According to DFT (r2SCAN), the (0001) facet of Ni-Fe compound Ni3Fe (space group P63/mmc) (4.0 Å film) has a surface energy of 2.19 J/m2.